[ωB97M-V//ωB97X-D3(BJ)] pre-reactive complex of the gas-phase protonolysis reaction WOF4 + (CH3)2NNH2 -> WO(CH3N(CH3)NH)F3 + HF, singlet (remark: not checked against measurements): enthalpy minus the summed enthalpies of the isolated reactants, all at 298 K = -110.4 kJ mol⁻¹
[PBE0-D3(BJ)//ωB97X-D3(BJ)] reactant complex of the gas-phase silylation Sc(N(CH3)2)3 + SiH4 → Sc(N(CH3)2)2(SiH3) + HN(CH3)2, singlet (remark: not checked against measurements): enthalpy minus the summed enthalpies of the isolated reactants, all at 298 K = -35.1 kJ mol⁻¹